Computed values

1. the intermediate in the aqueous cleavage of the Si-Cl bond of SiH3-Cl by acid hydrolysis with H3O⁺, 3 further explicit waters, etchant at 1 mol/L, associative path; at this point: adduct: B3LYP-D4/C-PCM Si(central)–Cl(leaving) bond length 2.265 Å, new Si–O bond length 2.065 Å, angle θ between the newly formed bond and the bond to the leaving group (LG) 178 deg
2. the transition state of the gas-phase reaction SiCl3(CH2CH2CH3) + Si(OOH)(OSiH3)3 → Si(OSiH3)3(OOSiCl2(CH2CH2CH3)) + HCl, singlet path; second reactant: a molecular model of a hydroperoxide; surface modeled: silica: ωB97X-D3(BJ) r(Si–Cl) for the bond being broken 2.55 Å, bond order (Mayer) of the Si–Cl bond undergoing cleavage 0.53, r(H–O) for the bond being broken 1.05 Å, bond order (Mayer) of the H–O bond undergoing cleavage 0.67, forming Si–O bond length 1.83 Å, Mayer bond order of the forming Si-O bond 0.74